Simulation summary

formula  symmetry  system  method  remark  change in the relaxed work of separation per Mn atom (its segregation energy from the crystal to the new surface, negative if it embrittles) [eV]  relative change in the relaxed work of separation (from the pure crystal's) [%]
Rh  Fm-3m, No. 225  (111) cleavage with Mn replacing Rh atoms at the fracture plane, 1 Mn per 4 primitive in-plane unit cells (planar density 4.0 × 10¹⁴ cm⁻²), electrically neutral cell, fracture plane between layers initially 2.19 Å apart  r²SCAN+rVV10 on r²SCAN geometries  the same calculation in r2SCAN missed its lab check; r2SCAN probably overstates the clean faces' magnetism  -0.24  -2.8